Calculated properties

CoAgAl<sub>2</sub> (Fm-3m), neutral aluminum antisite on the silver site (Al<sub>Ag</sub>), vs. pure elements, 32 atoms/cell / PET-OMat-S (machine-learned potential) / E<sub>f</sub>: 0.1 eV
Ag5Zn2Ga4 (P-1), neutral Ag vacancy (site 2 of 3), 33-atom cell, from the pure elements / hybrid DFT (HSE06) (remark: doubtful: it includes the strain energy of another functional's geometry) / E<sub>f</sub>: 0.5 eV